We ran r²SCAN+rVV10 on SrPaCl6 (C2/m) and found that its electron mass (at 2° from [101]) is 3.3 m_e and its electron mass (at 3° from [10−1]) is 25 m_e.
We ran r²SCAN+rVV10 on C5H18Cl3N5O3RuS (P2_1) and found that its electron mass (at 24° from [10−1]) is 4.8 m_e and its electron mass (at 5° from [101]) is 20 m_e.
When Mn3OF6 (P1) is calculated with r²SCAN+U, the electron mass (at 6° from [011]) is 15 m_e, the electron mass (at 16° from [1−11]) is 18 m_e and the electron mass (at 26° from the normal to the bc plane) is 32 m_e.
We ran DFT (r2SCAN) on LiCaPdF6 (P42nm) and found that its electron mass (in the ab plane) is 3.6 m_e.
When TlInP2Se6 (P-1) is calculated with r²SCAN+rVV10, the electron mass (at 15° from the normal to the ab plane) is 0.52 m_e, the electron mass (at 15° from [1−10]) is 0.66 m_e and the electron mass (at 8° from [110]) is 0.95 m_e.
We ran r²SCAN+rVV10 on C30H30CoF6N6O2 (P-1) and found that its electron mass (at 2° from b) is 14 m_e.
When ScGaTeO6 (P-31c) is calculated with DFT (r2SCAN), the electron mass (in the ab plane) is 1.4 m_e and the electron mass (along c) is 1.2 m_e.
We ran DFT (r2SCAN) on ordered Na0.8Li0.2Cl (C2/m) and found that its electron mass (along b) is 0.43 m_e and its electron mass (across that direction) is 0.42 m_e.
When PbInGaF6 (P312) is calculated with DFT (r2SCAN), the electron mass (in the ab plane) is 4.7 m_e and the electron mass (along c) is 0.86 m_e.
When C14H14N2O4S (P-1) is calculated with r²SCAN+rVV10, the electron mass (at 23° from [110]) is 24 m_e.
We ran r²SCAN+rVV10 on Cs2CdNp2Se6 (C2/m) and found that its electron mass (along b) is 7.7 m_e and its electron mass (along a) is 15 m_e.
When ordered Cd0.5Zn0.5Se (P3m1) is calculated with r²SCAN+rVV10, the electron mass (in the ab plane) is 0.12 m_e and the electron mass (along c) is 0.12 m_e.
When CsNpSeS (P-3m1) is calculated with r²SCAN+rVV10, the electron mass (in the ab plane) is 0.27 m_e and the electron mass (along c) is 0.67 m_e.
When La4N2Se2S (C2/m) is calculated with DFT (r2SCAN), the electron mass (along b) is 0.45 m_e, the electron mass (at 3° from c) is 1.3 m_e and the electron mass (at 3° from the normal to the bc plane) is 14 m_e.
When Ag2GeO3 (Cmc21) is calculated with DFT (r2SCAN), the electron mass (along b) is 0.31 m_e, the electron mass (along c) is 0.32 m_e and the electron mass (along a) is 0.44 m_e.
We ran r²SCAN+rVV10 on NaLa2AgSe4 (P2/m) and found that its electron mass (at 11° from [101]) is 0.66 m_e, its electron mass (along b) is 0.72 m_e and its electron mass (at 6° from [10−1]) is 0.86 m_e.
We ran DFT (r2SCAN) on Ag2PdF5 (Immm) and found that its electron mass (along b) is 1.9 m_e.
When Cd(H2PO4)2·2H2O (P21/c) is calculated with r²SCAN+rVV10, the electron mass (along b) is 0.48 m_e, the electron mass (at 9° from c) is 0.53 m_e and the electron mass (at 9° from the normal to the bc plane) is 0.59 m_e.
We ran DFT (r2SCAN) on RbSmP4O12 (C2/c) and found that its electron mass (along b) is 0.49 m_e, its electron mass (at 16° from [10−1]) is 0.52 m_e and its electron mass (along [101]) is 0.56 m_e.
We ran DFT (r2SCAN) on Li2AgPbF8 (Cmmm) and found that its electron mass (along a) is 27 m_e.
We ran DFT (r2SCAN) on Sr6Bi2O11 (P1) and found that its electron mass (at 18° from the normal to the ac plane) is 0.62 m_e, its electron mass (at 25° from [110]) is 0.67 m_e and its electron mass (at 13° from c) is 0.76 m_e.
When Ag(C2H6N2S)(CN) (P-1) is calculated with r²SCAN+rVV10, the electron mass (at 12° from b) is 1.1 m_e, the electron mass (at 20° from the normal to the ab plane) is 3.2 m_e and the electron mass (at 11° from the normal to the bc plane) is 8.7 m_e.
When VSb2F8 (C2/c) is calculated with r²SCAN+U, the electron mass (at 3° from c) is 1.1 m_e, the electron mass (along b) is 1.3 m_e and the electron mass (at 3° from the normal to the bc plane) is 1.8 m_e.
We ran DFT (r2SCAN) on MgNb2O4 (Pbcm) and found that its electron mass (along b) is 0.87 m_e, its electron mass (along c) is 1.4 m_e and its electron mass (along a) is 1.4 m_e.